First-principles data

At the PBEsol level, the neutral Al vacancy in ScAl2N3 in Immm, No. 71 (30-atom simulation cell) (remark: doubtful: the moment doesn't fit the electron count, so bands are partly filled on this k-mesh) shows a total magnetization of the cell of 0.553 Bohr magnetons and a largest local spin magnetic moment μ_spin of 0.115 Bohr magnetons.
At the SCAN level, Ta replacing Ti in TiSiO4 in C2, No. 5 (1 of 6 replaced) shows a total magnetization of the cell of 1 Bohr magnetons and a largest local spin magnetic moment μ_spin of 0.214 Bohr magnetons.
At the r2SCAN+rVV10 level, Cl replacing O in calcite CaCO3 (1 of 24 replaced) shows a total magnetization of the cell of 1 Bohr magnetons and a largest local spin magnetic moment μ_spin of 0.213 Bohr magnetons.
At the PBE+D3(BJ) level, Ti replacing Al in AlBNP in P-6m2, No. 187 (+1.5% biaxial strain in the (0001) plane (indexed on the ordered cell), 12.5% Ti doping) (remark: doubtful) shows a total magnetization of the cell of 0.257 Bohr magnetons and a largest local spin magnetic moment μ_spin of 0.013 Bohr magnetons.